Computed values

[HSE06] 2H-MoS2, vacancy–C complex (VS–CS), 2H, expt. lattice, q = 0, defect point group C_3v: mean distance from C to 3 Mo neighbours (for the defect's C) = 1.952 Å